Simulation summary

[HSE06 on r2SCAN geometries] a-InGaZnO4 model prepared by cooling at 3 K/ps, O atom (bonded to 1 In, 2 Ga and 1 Zn; 2.81 Å from the defect) at an O vacancy (charge 0; the missing O was bonded to 1 In, 1 Ga and 2 Zn; nearest metals In at 1.5 Å, Ga at 1.8 Å, Zn at 2.2 Å, Zn at 2.7 Å and Ga at 3.5 Å) (remark: such values missed their lab check; a learned potential made the glass; includes a lasting rearrangement of the glass): quadrupole coupling C_Q of ¹⁷O = -3.06 MHz
[LAK on r2SCAN geometries] amorphous In-Ga-Zn oxide (In:Ga:Zn = 4:2:3), O atom (bonded to 2 In and 2 Ga; to 1 In and 2 Ga without the defect; 3.98 Å from the defect) at interstitial H (charge -1; as a hydroxyl; nearest metals In at 2.4 Å, In at 2.5 Å, Ga at 2.9 Å, Ga at 2.9 Å and In at 3.1 Å) (remark: such values missed their lab check; a learned potential made the glass; it may ionize in a larger cell; metals trap two of the electrons, and in HSE06 such forms are almost never as stable as charge +1; includes a lasting rearrangement of the glass): quadrupole coupling C_Q of ¹⁷O = 2.45 MHz
[LAK on r2SCAN geometries] In-Ga-Zn oxide (amorphous, 2:3:1 metal atomic ratio), O atom (bonded to 1 In, 1 Ga and 1 Zn; 2.54 Å from the defect) at interstitial H (charge -1; as H on metal; nearest metals Ga at 1.6 Å, Zn at 1.7 Å, Ga at 2.5 Å, Ga at 3.0 Å and In at 3.0 Å) (remark: such values missed their lab check; a learned potential made the glass; usually not the lowest form at this charge; includes a lasting rearrangement of the glass): quadrupole coupling C_Q of ¹⁷O = 4.55 MHz
[DFT (r2SCAN)] glassy Ga2O3, O atom (of a hydroxyl; neighbours Ga at 1.94 Å (which has 5 O), Ga at 1.97 Å (5 O); H at 0.968 Å; 0.97 Å from the defect) at interstitial H (charge +1; as a hydroxyl; nearest metals Ga at 2.4 Å, Ga at 2.5 Å, Ga at 3.0 Å, Ga at 3.3 Å and Ga at 3.4 Å) (remark: such values missed their lab check; a learned potential made the glass; the sign means little, as η is near 1): quadrupole coupling C_Q of ¹⁷O = 7.76 MHz, field-gradient asymmetry η = 0.90
[DFT (r2SCAN)] amorphous In-Ga oxide (In:Ga = 1:1), O atom (bonded to 2 In and 1 Ga; 3.24 Å from the defect) at interstitial H (charge +1; as a hydroxyl; nearest metals In at 2.7 Å, In at 2.7 Å, In at 2.9 Å, Ga at 2.9 Å and In at 3.0 Å) (remark: such values missed their lab check; a learned potential made the glass): quadrupole coupling C_Q of ¹⁷O = 5.26 MHz, field-gradient asymmetry η = 0.63
[DFT (r2SCAN)] In-Ga-Zn oxide (amorphous, 3:1:2 metal atomic ratio), O atom (bonded to 3 In and 1 Ga; 3.48 Å from the defect) at interstitial H (charge -1; as a hydroxyl; nearest metals Zn at 2.2 Å, In at 2.5 Å, In at 2.7 Å, Ga at 3.3 Å and Ga at 3.3 Å) (remark: such values missed their lab check; a learned potential made the glass; the structure isn't a minimum in HSE06; it may ionize in a larger cell; metals trap two of the electrons, and in HSE06 such forms are almost never as stable as charge +1; includes a lasting rearrangement of the glass): quadrupole coupling C_Q of ¹⁷O = -3.33 MHz, field-gradient asymmetry η = 0.22